formula  space group  theory  DOS within ~0.4 eV of E_F [states/eV per atom]  alloy formation enthalpy from the P2/m parent compounds Ir4In3Sn3 and Ir4Al3Sn3 [meV per atom]
Ir4Al2InSn3  #6  DFT-PBEsol  0.334  -3.907